First-principles data

Formula; Symmetry; System; Method; Remark; Result
bare (100) face of TiN vs. amorphous SiO₂ with 4.1 OH per nm²; -; "initial uptake of RuO4 after the inhibitor N,N-dimethylaniline (100 Pa; a layer with a one-molecule gap in each cell wherever it stays), precursor pressure at the surface 10 Pa"; transition-state theory on rev-vdW-DF2//r2SCAN+rVV10 (no better than guessing on published processes); "this method missed its lab check on sticking probabilities; first steps on ideal surfaces, not a film's selectivity; one patch of a glass that a learned potential made; the limits are for a further step that takes 1 s or no time; the slab has a lower form; this approach missed its lab check on selectivity"; "lower-bound estimate of the decadic logarithm of the uptake-rate ratio of TiN(100) to SiO₂ at 150 °C 12.2; lower-bound estimate of the decadic logarithm of the uptake-rate ratio of TiN(100) to SiO₂ at 250 °C 10.7; lower-bound estimate of the decadic logarithm of the uptake-rate ratio of TiN(100) to SiO₂ at 350 °C 9.6; upper limit of lg(R_TiN(100)/R_SiO₂) at T = 150 °C 24.7; upper limit of lg(R_TiN(100)/R_SiO₂) at T = 250 °C 23.1; upper limit of lg(R_TiN(100)/R_SiO₂) at T = 350 °C 21.9"
two-atom system of uncharged Ag and Lu in free space; -; different orbitals for different spins, lowest state found; scalar-relativistic ωB97M-V; unlike r2SCAN's; number of unpaired electrons (nα − nβ) at r = 1.6 Å 0.00
gas-phase ion-pair formation e⁻ + RuCp(SiH3)(CO) → RuCp(CO)⁺ + SiH3⁻ + e⁻; -; -; r2SCAN-D4//ωB97X-D3(BJ); not checked against measurements; thermochemical threshold Eth(0 K) 8.71 eV
the gas-phase reaction Sc(OEt)3 → ScH(OEt)2 + MeCHO; -; -; PBE0-D3(BJ); -; "imaginary frequency of the transition state (absolute value) 215 1/cm; breaking C-H bond length in the transition state 2.691 Å; breaking Sc-O bond length in the transition state 2.177 Å; interatomic distance between scandium and hydrogen in the transition state, for the bond that forms 1.886 Å"
clean Si(001)-2×1, strained by +3.0% in its plane, with its top layer of Bi; -; reaction 2 Bi (top layer) → Bi2(g) + a dimer vacancy (desorption of a group V dimer) at the two atoms of one dimer (bare Bi and bare Bi), in-plane supercell area 2.51 nm²; r2SCAN+rVV10; for the first to leave a perfect terrace; ZPE correction to the reaction energy, with separated products as the final state -0.06 eV
second transition state in the aqueous cleavage of the Si-Si bond of Si(SiH3)(OH)2-SiH3 (a cluster model of silicon) by HF with acetic acid; -; "3 further explicit waters, etchant at 1 mol/L, its parts already together, associative path; at this point: Si-Si breaks and 2 H transfers"; B3LYP-D4/C-PCM; -; "distance between the central Si and the leaving Si 3.232 Å; absolute value of the imaginary frequency 81 1/cm"
zircon-type HfSiO₄; -; Moᵢ center; HSE06 hybrid DFT; "a lower state may be missing; this method missed its lab check on levels"; full width at half maximum of the emission band at room temperature for hole capture at charge +1 0.67 eV
W native oxide, modeled as a-WO₃ with 4.1 OH/nm²; -; Hf(NO3)4 adsorbed, in-plane cell area 1.46 nm²; transition-state theory on r2SCAN+rVV10; "not checked against measurements; one patch of a glass that a learned potential made"; "molecular desorption activation energy from the local Arrhenius slope at 250 °C 1.38 eV; log10(A_des / s⁻¹) for molecular desorption at 250 °C 19.6; common logarithm of k_des in s⁻¹ for the molecularly adsorbed species leaving intact at 150 °C 3.2; common logarithm of k_des in s⁻¹ for the molecularly adsorbed species leaving intact at 250 °C 6.4; common logarithm of k_des in s⁻¹ for the molecularly adsorbed species leaving intact at 350 °C 8.5; common logarithm of k_des in s⁻¹ for the molecularly adsorbed species leaving intact at 450 °C 10.0"
α-cristobalite SiO2(101) with 4.9 single silanols per nm²; -; adsorbed product of the step OH* + aniline → NHPh* + H2O, coverage 0.61 per nm²; r2SCAN on r2SCAN+rVV10 geometries; the product may have lower forms; E_vac(with adsorbate) − E_vac(without adsorbate) -0.27 eV
gaseous VO2⁺; -; singlet, cation of: vanadium dioxide; ωB97X-D3(BJ); -; ZPVE 0.176 eV
Bi-doped Pbcn HfO₂ (6.25 cat.% Bi) with compensating O vacancies on 1.56% of O sites; -; no applied stress, one SQS realization with cell contents Hf₃₀Bi₂O₆₃; r2SCAN+rVV10; not checked against measurements; relative energy (polar Pca2_1 phase = 0) 62.2 meV per formula unit
anatase-phase TiO₂ with 1 Mg substituted for Ti and 1 O atom removed in a cell of 8 formula units; -; stress-free Cm structure, most stable atomic arrangement found; r2SCAN+rVV10; "not checked against measurements; the anatase cell is probably only metastable"; "effective coordination number (ECN) of magnesium 4.8; largest magnesium shift from the ideal position 0.36 Å; largest oxygen shift from the ideal position 1.04 Å"
gaseous Lu(OH)3; -; name: trihydroxolutetium; ωB97M-V//ωB97X-D3(BJ); -; "Lu-centred 6s character of the orbital holding the additional electron in the structurally relaxed anion 46 %; Lu-centred 5d character of the orbital holding the additional electron in the structurally relaxed anion 11 %; contribution from outside the free atoms' occupied shells to the extra electron's orbital in the optimised anion 38 %; r_rms (added-electron orbital, anion at its optimized geometry) 2.9 Å"
Cu; Fm3̄m; diffusion of interstitial P, at 1 bar P2, assuming a dilute solution and no compound formation; PBEsol + harmonic transition-state theory on rescaled r2SCAN geometries and vibrations; not checked against measurements; "common logarithm of the permeability coefficient in atoms per metre per second at 100 °C -7.8; common logarithm of the permeability coefficient in atoms per metre per second at 400 °C 3.8; common logarithm of the permeability coefficient in atoms per metre per second at 800 °C 9.2"
gas-phase reaction GaMe2(SH) → GaMe2 + SH; -; -; r2SCAN-D4//PBE0-D3(BJ); not checked against measurements; BDE_298 366.3 kJ/mol
breaking of the Si-Ge bond in a cluster model of SiGe, Si(GeH₃)(OH)₂-GeH₃, on reaction with H₂F₃⁻ in the aqueous phase; -; 3 additional explicit H₂O, etchant at 1 mol L⁻¹, associative reaction path; LC-ωPBE-D3(BJ)/SMD//B3LYP-D4; "this method missed its lab check; the change with temperature is unreliable; ωB97M-V's barriers for Ge and SiGe are far above those from measured etch rates"; log10 k (Eyring, per bond, k in s⁻¹, 80 °C, 1 M etchant) 2.5
NH₂/NH-terminated amorphous Si₃N₄ (4.3 NH₂/nm², 4.3 NH/nm²); -; "reaction Mo(PhEt)2 → Mo(PhEt)* + PhEt (Mo(PhEt)2 = bis(ethylbenzene)molybdenum) at a full inhibitor layer of butanal (bound by butanal → C4H8O*; 0.9 per nm²), in-plane cell area 1.16 nm²"; HSE06-D3(BJ)//r2SCAN+rVV10; "not checked against measurements; from a constrained structure, not a true saddle; its edge-sharing tetrahedra may be unusually reactive; one patch of a glass that a learned potential made; the slab has a lower form"; "ETS relative to the separated reactants 0.36 eV; transition-state destabilization by the inhibitor (positive if raised), inhibited minus uninhibited surface at their respective best sites -0.34 eV"
amorphous Si2N2O; -; reaction Si-O + NH3 → Si-NH2 + H-O of one molecule with one Si-O bond, at one 1.63 Å bond picked for a low transition state, with the attacked Si bonded to 3 O and 1 N, and the leaving O to 2 Si at an angle of 120° to the bond; r2SCAN on r2SCAN+rVV10 geometries; "barely checked against measurements; a learned potential made the glass; probably about 0.2 eV too low, to judge by coupled cluster on molecules; the attacked bond doesn't fully break"; "relative TS energy ΔETS (w.r.t. the gas-phase reactant and guest-free glass) 0.57 eV; barrier to reaction from the molecule's energetically most favourable state beside the bond 1.28 eV"
elementary step Al(CH₃)I₂* + * → AlI₂* + CH₃* on Mo(111); -; -; RPBE//rev-vdW-DF2; -; "intrinsic activation energy of the surface step, from the adsorbed reactant 0.60 eV; ETS − E(gas-phase reactant) -2.19 eV"
Al(N(CH₃)₂)2(Me-amd) on Al/Sc-terminated Al₃Sc(111); -; Me-amd: N,N'-dimethylacetamidinate; detailed balance with unit sticking on r2SCAN+rVV10//rev-vdW-DF2; the same calculation in rev-vdW-DF2 missed its lab check on binding energies; "log10(kd/s⁻¹) for desorption at 200 °C 1.6; log10(kd/s⁻¹) for desorption at 300 °C 5.0; log10(kd/s⁻¹) for desorption at 400 °C 7.3"
Cl on O's site in amorphous In-Zn oxide (In:Zn = 1:5); -; at an O site originally bonded to Zn at 1.96 Å, Zn at 1.98 Å, Zn at 2.00 Å, In at 2.23 Å, Fermi level at the conduction band minimum, against ½Cl2 and ½O2; HISS; "a learned potential made the glass; not checked against measurements; one site in one model"; energy of formation for charge state +1 1.75 eV
Rh single atom on defective free-standing 1H-MoS₂ monolayer with a four-atom vacancy (1 Mo + 3 neighbouring S) cut from the upper side; -; at its adsorption site for approach from above; r2SCAN+rVV10; this method missed its lab check; height above the mid-plane of the sheet 0.02 Å
amorphous In-Ga-Zn-O (In:Ga:Zn = 2:1:1); -; "O atom (neighbours In at 2.09 Å (which has 6 O), In at 2.12 Å (4 O), In at 2.16 Å (5 O); 3.0 Å from the defect) at an O vacancy (charge +1; the missing O was bonded to 2 In and 1 Ga; nearest metals Ga at 1.8 Å, In at 2.1 Å, In at 2.4 Å, In at 2.8 Å and Ga at 3.4 Å)"; r2SCAN meta-GGA; "a learned potential made the glass; this form is never the stable one in HSE06"; "local s spin magnetization inside the PAW sphere 0.005 electrons; α minus β p-electron population in the atom's PAW sphere 0.059 electrons"
amorphous In-Ga-Zn oxide (In:Ga:Zn = 3:1:1); -; "In atom (with a share of the trapped electrons; neighbours O at 2.19, 2.20, 2.23 and 2.24 Å; nearest metal In at 2.99 Å; 1.92 Å from the defect) at an O vacancy holding one H (charge -1; as H on metal; the missing O was bonded to 3 In; nearest metals In at 1.8 Å, In at 1.9 Å, In at 2.1 Å, Ga at 3.5 Å and In at 3.7 Å)"; HSE06 ΔSCF on r2SCAN geometries; "not checked against measurements; a learned potential made the glass; it may ionize in a larger cell; metals trap two of the electrons, and in HSE06 such forms are almost never as stable as charge +1; without the cell's charged background, about 0.2 eV higher per unit of positive charge"; XPS chemical shift ΔEb of the In 3d level relative to its mean in the defect-free film -0.55 eV
β-ZrSi; Cmcm; (100) top surface, current in that plane and perpendicular to [001], single crystal with fully diffuse surfaces; r2SCAN + a Boltzmann size-effect model; "not checked against measurements; its bulk resistivity comes from a calculation that missed its lab check"; "film resistivity ρ at t = 5 nm, T = 295 K 31.4 μΩ cm; film resistivity ρ at t = 10 nm, T = 295 K 23.2 μΩ cm; film resistivity ρ at t = 20 nm, T = 295 K 18.6 μΩ cm"
monoclinic Hf₀.₅Zr₀.₅O₂, space group P21/c, doped with cadmium (6.25% of cation sites) and containing 3.12% compensating oxygen vacancies; -; no applied stress, one SQS realization with cell contents Hf₁₅Zr₁₅Cd₂O₆₂; r2SCAN meta-GGA; not checked against measurements; relative energy (polar Pca2_1 phase = 0) -49.1 meV per formula unit
gaseous GaCl2(OCH2CF3); -; name: dichloro(2,2,2-trifluoroethoxo)gallium; binary-encounter-Bethe (BEB) theory on Hartree-Fock orbitals with an ωB97M-V threshold; not checked against measurements; "peak electron-impact TICS 15.3 Å²; electron impact energy at maximum σ_ion 94 eV"
α-As₂Te₃; -; Znᵢ center; r2SCAN+rVV10; -; "minimum Zn–As interatomic distance in charge state +2 2.44 Å; minimum Zn–As interatomic distance in charge state 0 2.43 Å"
two-atom system of uncharged Os and Bi in free space; -; energies in the center-of-mass system, collision at zero impact parameter, lowest state found; scalar-relativistic LDA; not checked against measurements; "apsis of the collision at 300 eV 1.047 Å; apsis of the collision at 1000 eV 0.795 Å; apsis of the collision at 3000 eV 0.598 Å"
CaF₂; Fm3̄m; Ruᵢ center; G0W0 from r2SCAN + r2SCAN relaxation energies; "a lower state may be missing; less sure for a partly filled d or f shell; an unsure finite-size correction; a charge may not be stable; the host's gap may be too narrow; not converged with the cell's size; not checked against measurements"; (-2/-3) defect level above the top of the valence band 10.68 eV
hydroxylated (1̄11) face of monoclinic-phase HfO₂ bearing 2.3 terminal and 2.3 bridging OH groups per square nanometer; -; "C atom (in C2H3O2; bonded to 2 O and C) of reacted acetic acid (split into C2H3O2 (on Hf) and H (on O)), 0.76 nm⁻² coverage"; r2SCAN ΔSCF on r2SCAN+rVV10 geometries; "not checked against measurements; other products may be lower"; initial-state contribution to the C 1s core-level shift relative to C bonded to 2 O and C in gas-phase AcOH 0.66 eV
elementary step CH₃CH* → CH₃* + CH* over the Si termination of C49-TiSi₂(021) indexed with a < c < b; -; -; rev-vdW-DF2; this method missed its lab check; intrinsic activation energy of the surface step, from the adsorbed reactant 1.74 eV